compound, space group, case, functional, remark, "binding energy (energy released on pairing) for p-type limit, EF = Ev [eV]", binding energy (energy released on pairing) for EF = Ev + Eg/2 [eV], "binding energy (energy released on pairing) for n-type limit, EF = Ec [eV]"
rhombohedral LaAlO3, R-3c, Mg on Al's site next to Si on Al's site, HSE06, a level of Mg_Al–Si_Al may be missing, -0.03, 0.29, 0.29